r2SCAN ΔSCF on r2SCAN+rVV10 geometries run on bare β-Si3N4 (10-10) surface, Hf atom (bonded to 4 N, and to N of the surface) of intact adsorbed Hf(NMe2)4, coverage 0.76 per nm² (remark: not checked against measurements; at best metastable, as a reacted form is lower; a bond of the surface opens; less sure for a transition metal in a compound) finished: initial-state core-level binding-energy shift of Hf 4f7/2 relative to Hf bonded to 4 N in TDMAH gas = 3.50 eV